Simulation summary

PW91 predicts that CoGe in P63/mmc has a DOS within ~0.2 eV of EF of 0.924 states/eV per atom.